Computed values

| formula | symmetry | case | theory | remark | result | experiment |
|---|---|---|---|---|---|---|
| SrCa2ZnN | Pmmm | O substituting for N, 1 in 6 | r2SCAN meta-GGA | - | substitutional energy -4.06 eV | - |
| Cr3 N2 | #167 | (0001)-oriented surface, 7.1 Å film | r2SCAN meta-GGA | - | surface energy γ 2.18 J/m² | - |
| ferroelectric LiNbO3 | #161 | Sb(Li), 1 in 8 | DFT-LDA | - | theoretical largest energy gap near the Fermi level 1.776 eV; theoretical occupied-unoccupied gap 0.000 eV | undoped LiNbO3 (ferroelectric, R3c): optical gap 3.78 eV (direct, optical absorption) |
| Fe3 Ge4 Mn1 Y2 | #21 | - | v2-sregTM | - | theoretical energy band gap 0.00 eV | - |
| InAl7N8 | Pm | neutral N vacancy (site 5 of 8), 32-atom cell | r2SCAN meta-GGA | - | mean outward displacement of first-shell atoms from the defect site -0.022 Å; maximum atomic displacement in the host lattice 0.120 Å | - |
| Al1 Cu3 | #139 | - | r2SCAN meta-GGA | - | unit cell dimension a 3.604 Å; unit cell dimension c 7.424 Å | - |
| Sb2AsS2 | C2/m | Ga substituting for As, 25% Ga | rVV10 | - | density of states N(E) averaged over approximately EF ± 0.4 eV 0.064 states/eV per atom | - |
| Cr3Si-type V3Pt | - | Bi(V), 1 in 24 | r2SCAN meta-GGA | - | unit cell dimension a 4.824 Å; mean dopant–neighbour distance over the 14 closest atoms 2.892 Å; lattice volume change on a per-atom basis 2.569 % | - |
| Mo1 N7 Ti4 Zr2 | #12 | (100)-oriented surface, 9.6 Å film | PET-MAD-S 1.6 (machine-learned potential) | - | surface energy γ 2.02 J/m² | - |
| Po2 Rb3 Se2 Ta1 | #42 | - | HSE06 hybrid DFT | - | E_f -0.98 eV/atom | - |
| Ag2 Bi1 Sb1 Se4 | #74 | (110)-oriented surface, 5.7 Å film | DFT (PBEsol) | - | surface energy γ 0.25 J/m² | - |
| Cr2 Ga4 Sc1 | #139 | (101)-oriented surface, 7.8 Å film | DFT (PBEsol) | doubtful | WF 4.74 eV | - |
| Hf3 S8 Sr2 | #12 | O(S) (site 2 of 3), 1 in 16 | SevenNet-l3i5+D3(BJ) (machine-learned potential) | - | substitutional energy -2.23 eV | - |
| La2 O1 Se2 | #36 | (100)-oriented surface, 4.2 Å film | SevenNet-l3i5 (machine-learned potential) | - | surface energy γ 0.53 J/m² | - |
| C3 Nb1 Ti2 | #164 | (10-10)-oriented surface, 5.3 Å film | r2SCAN meta-GGA | - | density of states N(E) averaged over approximately EF ± 0.2 eV 0.284 states/eV per atom | - |
| Mg3 O1 Sn2 Sr3 | #1 | - | DFT (PBEsol) | - | density 4.244 g/cc; mean NN distance 2.476 Å; unit cell dimension a 5.653 Å; unit-cell parameter b 6.704 Å; unit cell dimension c 6.898 Å; average distance between each Sr atom and its closest neighbour 2.627 Å | - |
| pyrite-type PbO2 | #205 | Ir(Pb), 1 in 8 | BEEF-vdW | doubtful: it includes the strain energy of another functional's geometry | substitutional energy 0.35 eV | - |
| Nb2 Pt1 S8 Sn1 | #6 | 2D sheet, 2 layers | r2SCAN+rVV10 | - | density of states N(E) averaged over approximately EF ± 0.2 eV 0.331 states/eV per atom | - |
| Al1 C1 Mo1 Ti1 | #186 | (11-20)-oriented surface, 6.0 Å film | HSE06 hybrid DFT | doubtful: it includes the strain energy of another functional's geometry | surface energy γ 2.76 J/m² | - |
| Cd2 Cs1 P2 Rb1 | #164 | (11-20)-oriented surface, 4.4 Å film | DFT (PBEsol) | - | ionization energy 2.30 eV | - |
| Rh3Ni5 | I-4m2 | - | DFT (PBEsol) | - | density of states N(E) averaged over approximately EF ± 0.4 eV 1.649 states/eV per atom; spin polarization P close to the Fermi level -20.15 %; largest atomic spin magnetic moment 0.639 μB | - |
| Mg2 Ti1 Zr1 | - | (110)-cut slab, about 8 Å thick, with Ag for the outermost Mg | r2SCAN meta-GGA | doubtful: the cells may be in different spin or electronic states, so their differences needn't come from the stated change | density of states N(E) averaged over approximately EF ± 0.2 eV 0.804 states/eV per atom | - |
| Ba3ScIr2O9 | P-3m1 | Y substituting for Ba (site 1 of 2), 1 in 6 | SevenNet-0 (machine-learned potential) | - | substitutional energy -1.56 eV | - |
| Al1 As2 In2 P1 | #119 | (100)-oriented surface, 8.3 Å film | DFT-LDA | doubtful: it includes the strain energy of another functional's geometry | surface energy γ 0.76 J/m² | - |